## Sn4Ge3C in P-43m, +2.4% uniaxial strain along [111]
PBE results
remark: doubtful
density of states within about 0.2 eV of the Fermi level: 0.143 states/eV per atom

## tetragonal niobium tungsten carbide NbWC in P4/nmm, #129
LDA results
density of states within about 0.2 eV of the Fermi level: 0.475 states/eV per atom

## ZnMg3 in P63/mmc
r2SCAN results
density of states within about 0.2 eV of the Fermi level: 0.300 states/eV per atom

## C54-titanium disilicide, [001] axis strained uniaxially by -1.5%
r2SCAN results
density of states within about 0.2 eV of the Fermi level: 0.334 states/eV per atom

## orthorhombic niobium molybdenum carbide NbMoC<sub>2</sub> in Pmm2, #25, (001) plane strained biaxially by +1%, remaining dimensions unchanged
LDA results
density of states within about 0.2 eV of the Fermi level: 0.630 states/eV per atom
mean Fermi velocity: 3.672 10⁵ m/s
energy relative to the unstrained cell: 5.814 meV/atom
mean in-plane stress, positive in tension: 8.309 GPa

## WMoN in I41md
PBEsol results
density of states within about 0.2 eV of the Fermi level: 0.627 states/eV per atom

## AuInO2 in R-3m, -3% uniaxial strain along [11-20]
SCAN results
density of states within about 0.2 eV of the Fermi level: 0.101 states/eV per atom

## rhombohedral Si<sub>2</sub>CGe in R3m, #160
r2SCAN results
density of states within about 0.2 eV of the Fermi level: 0.217 states/eV per atom
mean Fermi velocity: 8.315 10⁵ m/s

## orthorhombic iron nickel aluminum antimonide Fe<sub>3</sub>Ni<sub>3</sub>AlSb in Amm2, #38, +1.5% equibiaxial strain in (001)
PBEsol results
density of states within about 0.2 eV of the Fermi level: 0.843 states/eV per atom
spin polarisation near the Fermi level: -36.10 %
largest spin moment on one atom: 2.039 μB
energy relative to the unstrained cell: 5.257 meV/atom
mean in-plane stress, positive in tension: 4.475 GPa

## orthorhombic Ta<sub>3</sub>Ni<sub>2</sub>Al<sub>4</sub> intermetallic in C222, #21
SCAN results
density of states within about 0.2 eV of the Fermi level: 0.772 states/eV per atom

## trigonal PtSTe in P3m1, #156
LDA results
density of states within about 0.2 eV of the Fermi level: 0.266 states/eV per atom

## trigonal Ga<sub>3</sub>NAs<sub>2</sub> in P3m1, #156, [0001] axis strained uniaxially by +1%
PBE+D4 results
density of states within about 0.2 eV of the Fermi level: 0.108 states/eV per atom